First-principles data

1. Pb0.733Cr0.267Te [Fm-3m, no. 225], chemically disordered alloy: r2SCAN+rVV10 volume 31 Å³ per atom
2. RuTaAs [F-43m, no. 216], N-for-As substitution, Δμ at the growth limit of lowest defect ΔHf: r2SCAN with HSE06 band edges (remark: further charges may be stable) formation energy with Fermi level at valence band top (charge -4) 10.10 eV
3. 3R-Nb2CS2 (0001) surface, S termination above Nb: r2SCAN+rVV10 work function 5.8 eV
4. ZnGaInO4 [P2/m, no. 10], In vacancy complexed with an Al-for-Ga substitution, alloy in an ordered configuration: DFT-HSE06 (remark: Al_Ga–v_In can rearrange into a lower defect; shallow levels aren't counted) lowest stable charge -3 e